First-principles data

A (10-10) film of PtPb (about 11 Å thick, with Sb for the outermost Pb) was studied in PBE, where its work function equals 4.72 eV.